DFT results

Ac2OsTe (space group R-3m)
functional: r2SCAN
energy of formation: -0.68 eV/atom